First-principles data

When an O atom (bonded to 1 In, 1 Ga and 2 Zn at 1.93 to 2.20 Å) in InGaZnO4 (amorphous, quench rate = 3 K/ps) (defect-free, quenched sample 2) is calculated with HSE06 on r2SCAN geometries (remark: such values missed their lab check; a learned potential made the glass), the ¹⁷O quadrupole coupling C_Q (eQV_zz/h) is 2.13 MHz.